compound; case; theory; remark; lower bound on log10 of the ratio of uptake rates, Cu(111) to SiO2, at 150 °C; lower bound on log10 of the ratio of uptake rates, Cu(111) to SiO2, at 250 °C; lower bound on log10 of the ratio of uptake rates, Cu(111) to SiO2, at 350 °C; upper estimate of log10 of the uptake rate on Cu(111) relative to SiO2 at 150 °C; upper estimate of log10 of the uptake rate on Cu(111) relative to SiO2 at 250 °C; upper estimate of log10 of the uptake rate on Cu(111) relative to SiO2 at 350 °C
clean Cu(111) surface versus an a-SiO2 surface with 4.1 OH groups per nm²; initial uptake of (1,3-cyclohexadiene)(methylcyclopentadienyl)iridium with no inhibitor, 10 Pa precursor partial pressure; transition-state theory on optB88-vdW//r²SCAN+rVV10 (no better than guessing on published processes); "r2SCAN+rVV10 missed its lab check on sticking probabilities; first steps on ideal surfaces, not a film's selectivity; one patch of a glass that a learned potential made; the limits are for a further step that takes 1 s or no time; the slab has a lower form; this approach missed its lab check on selectivity"; -5.4; -4.3; -4.4; -2.5; -0.1; 2.5